Computed values

1. Co6FeMn (P4/mmm, No. 123): MEAM (force field) (remark: without LO-TO splitting) ω_max(Γ) 274 cm^-1
2. Al6PAs2Sb3 (P3m1), +1.5% biaxial strain in the (0001) plane: PET-OMat-S (machine-learned potential) (remark: without LO-TO splitting) ω_max(Γ) 414 cm^-1
3. CsCl-type AlSc, +4.5% biaxial (111) strain at constant perpendicular cell length: PET-OMAD-S (machine-learned potential) (remark: without LO-TO splitting) ω_max(Γ) 284 cm^-1
4. CoNiSn8 (C222, No. 21): SevenNet-l3i5 (machine-learned potential) (remark: without LO-TO splitting) ω_max(Γ) 151 cm^-1
5. CO8Si3 (C2, No. 5): DFT-r2SCAN (remark: without LO-TO splitting) ω_max(Γ) 1197 cm^-1
6. Au2GeInLa2 (P3m1, No. 156): PET-MAD-S 1.6 (machine-learned potential) (remark: without LO-TO splitting) ω_max(Γ) 165 cm^-1
7. ordered Sn0.25Si0.75 (P3m1, No. 156), constrained to the GeSi3 lattice: DFT (LDA) (remark: without LO-TO splitting) ω_max(Γ) 532 cm^-1
8. Al2TiW (P4/mmm, No. 123): DFT-PBE (remark: without LO-TO splitting) ω_max(Γ) 306 cm^-1
9. WMoS6 (P4mm): PET-OMAD-S (machine-learned potential) (remark: without LO-TO splitting) ω_max(Γ) 529 cm^-1
10. BaAl2SnO6 (R32): rigid-ion Morse (force field) (remark: without LO-TO splitting) ω_max(Γ) 847 cm^-1
11. Ga2PbTe4 (I-4m2, No. 119): SevenNet-0 (machine-learned potential) (remark: without LO-TO splitting) ω_max(Γ) 182 cm^-1
12. Li2AgIn (F-43m): DFT-PBEsol (remark: without LO-TO splitting) ω_max(Γ) 353 cm^-1